DFT results

r2SCAN+rVV10 run on hydroxylated monoclinic HfO2(-111), with 2.3 terminal OH and 2.3 bridging OH per nm², band of the O-C stretch of CH3 bonded to O (the lower in wavenumber of 2 such; 2 modes per cell) at the reacting site after the step O-H* + Hf(OMe)4 → O-Hf(OMe)3* + MeOH, 1.3 nm² cell (remark: the product may have lower forms) finished: average interatomic distance in the bonds that stretch = 1.432 angstrom, Cartesian force constant of the bonded pair projected onto the bond axis = 19.2 eV/Å², share of the assigned vibration in the band = 66 %
r2SCAN+rVV10 run on bare silicon (001) surface with a 2×1 reconstruction, band of the As-H stretch of AsH2 bonded to Si (the lower in wavenumber of 2 such; one mode per cell) at the reacting site after the step AsH3(g) → AsH2* + H* (at neighbouring atoms of two dimers in one row (bare Si and bare Ge)), computational cell 2.4 nm² in area (remark: the product may have lower forms) finished: average interatomic distance in the bonds that stretch = 1.526 angstrom, Cartesian force constant of the bonded pair projected onto the bond axis = 16.1 eV/Å²
r2SCAN+rVV10 run on β-Si3N4(0001) surface terminated with 6.0 NH2 and 6.0 NH per nm², band of the N-H stretch of NH bonded to two Si (one mode per cell) at the reacting site after the step N-H* + MoCl5 → N-MoCl4* + HCl, computational cell 1.5 nm² in area (remark: the product may have lower forms) finished: average interatomic distance in the bonds that stretch = 1.016 angstrom, Cartesian force constant of the bonded pair projected onto the bond axis = 40.1 eV/Å²
GGA-PBEsol run on α-cristobalite SiO2(101) with 4.9 single silanols per nm², band of the O-H stretch of weakly hydrogen-bonded OH bonded to Si (one mode per cell) at the reacting site after the step Mo(CO)6 → Mo(CO)5* + CO, 1.6 nm² cell (remark: the product may have lower forms) finished: average interatomic distance in the bonds that stretch = 0.973 angstrom